Calculated properties

Q: What does LDA give for a Sb-on-Se substitution (SbSe) in CdCu2S2Se2Si (space group Fmm2, orthorhombic) (sublattice concentration 1/8) (remark: doubtful: the moment doesn't fit the electron count, so bands are partly filled on this k-mesh)?
A: The net spin magnetic moment per cell is 0.517 μB and the largest local spin magnetic moment μ_spin is 0.083 μB.

Q: What does PBEsol give for the platinum zinc germanide Pt2Zn3Ge2 (space group P6_3/mmc, hexagonal)?
A: The density of electronic states g(E) within roughly 0.4 eV on either side of the Fermi level is 0.285 states/eV per atom.

Task: estimate the r²SCAN+rVV10 result for the ruthenium aluminum germanide Ru3Al2Ge (space group P2/m, monoclinic).
Answer: density of electronic states g(E) within roughly 0.4 eV on either side of the Fermi level 0.549 states/eV per atom

Task: estimate the PBEsol result for Sb substituting for Nb (13-fold site) in a sheet of Nb2Se (1 in 16) (remark: doubtful).
Answer: work function φ 4.05 eV